Computed values

According to DD-PBE0 on HSE06 geometries, the Ga-Ga pair (Ga_Mg–Ga_Mg) in periclase (magnesium oxide) (charge -1, spin 1/2, about C2h symmetry, nucleus: Ga with 5 O at 2.13 to 2.44 Å, part of the defect and with the most spin, mean of 2 alike) (remark: this charge is never the stable one; the isotropic part lacks core polarization) has an A_iso(⁶⁹Ga) of 5494 MHz and an axial hyperfine coupling constant b of ⁶⁹Ga (with A∥ = a + 2b) of 13.5 MHz. At the DFT (r2SCAN) level, an O atom (bonded to 2 In, 1 Ga and 1 Zn; 3.79 Å from the defect) at interstitial H (charge +1; as a hydroxyl; nearest metals In at 2.5 Å, Ga at 2.6 Å, In at 2.7 Å, In at 2.7 Å and In at 2.7 Å) in amorphous In-Ga-Zn oxide (In:Ga:Zn = 3:1:1) (remark: not checked against measurements; a learned potential made the glass; without the cell's charged background, about 0.2 eV higher per unit of positive charge; with the core hole its sign may differ) shows a ΔEB(O 1s, initial state) with respect to the pristine-film O average of -0.56 eV and an O 1s binding energy shift in the initial-state approximation, relative to the same atom without the defect of -0.01 eV. At the PBEsol on HSE06 geometries level, B on C's site next to vanadium (V, which isn't a vacancy) on Si's site in 4H-SiC (P63mc) (4H polytype, charge -1, spin 1/2, on the quasi-cubic site of C and the quasi-cubic site of Si, about Cs symmetry, nucleus: Si with 4 C at 1.85 to 1.89 Å, 3.1 Å from the atom with the most spin, mean of 2 alike) (remark: a mean over unlike nuclei or directions; sensitive to the k-mesh; the isotropic part lacks core polarization) shows an isotropic hyperfine interaction with the ²⁹Si nucleus of -40.4 MHz and an A_dip(²⁹Si) (A∥ = A_iso + 2A_dip) of -1.68 MHz. At the DFT (r2SCAN) level, an O atom (bonded to 4 In; to 3 In and 1 Ga without the defect; 3.23 Å from the defect) at interstitial H (charge -1; as a hydroxyl; nearest metals In at 2.4 Å, Ga at 2.4 Å, In at 2.6 Å, In at 2.6 Å and In at 3.1 Å) in amorphous In-Ga oxide (In:Ga = 2:1) (remark: not checked against measurements; a learned potential made the glass; metals trap two of the electrons, and in HSE06 such forms are almost never as stable as charge +1; includes a lasting rearrangement of the glass; without the cell's charged background, about 0.2 eV higher per unit of positive charge; with the core hole its sign may differ) shows a ΔEB(O 1s, initial state) with respect to the pristine-film O average of -0.29 eV and an O 1s binding energy shift in the initial-state approximation, relative to the same atom without the defect of -0.38 eV.